Computed values

* Ni6TiGe4 (P-6m2): LAK density of states within about 0.4 eV of the Fermi level 0.553 states/eV per atom